DFT results

zinc tin diphosphide [P-4m2]
functional: hybrid DFT (HSE06)
computed band gap: 1.3 eV
experiment: ZnSnP2 (chalcopyrite, I-42d): band gap 1.45 eV (300 K, direct, undoped)

Cd3Cs2Te4 [Ibam]
functional: hybrid DFT (HSE06)
computed band gap: 2.5 eV
experiment: band gap 2.45 eV (single crystal, direct, undoped)

BaHfSeS2 [P212121]
functional: HSE06 with spin-orbit coupling
computed band gap: 1.6 eV

olivine-type MnCaGeO4
functional: r2SCAN+U+rVV10
computed band gap: 2.4 eV